Ba3O2(O2) [I4/mmm] was studied in r2SCAN meta-GGA (remark: or more), where its maximum eigenvalue of the hole effective-mass tensor equals 50 m_0. Within r2SCAN meta-GGA, Sr2ZnWN4 [P21/m] is found to have a heat of formation of -1.0 eV per atom. Within r²SCAN (on a learned potential's structures, which DFT didn't relax again where its forces were small, with any size correction from that potential's own relaxations), TlCuZrS3 [Cmcm] (ion: Cu, by: vacancy, directions: 1) is found to have a Cu migration energy Em (vacancy mechanism) of 1.14 eV. ScRh3B2 [P6/mmm] was studied in r2SCAN meta-GGA, where its magnetic moment per atom equals 0.0 μB/atom. Within r2SCAN meta-GGA, Cs2AgBAs2 [C2/m] is found to have a magnetic moment per atom of 0.0 μB/atom. Within r²SCAN+rVV10, from the Fermi surface, LaCu4PO [Cmcm] is found to have a mean plasma frequency of 3.68 eV. Experimentally, Cu2ZnSnS4 (I-4) has a density of 4.61 g/cm³ (tetragonal). kesterite-type copper zinc tin sulfide was studied in r²SCAN+rVV10, where its crystal density equals 4.66 g/cm^3, its signed distance to the hull of all other phases (positive above) equals 4 meV atom⁻¹ and its energy of cohesion equals 3.79 eV per atom. Nb3Sb [Pm-3n] was studied in r²SCAN, for the best-conducting or the mean polarisation, where its lowest plasmon excitation energy (polarization-averaged or polarized along the best-conducting direction) equals 20.69 eV.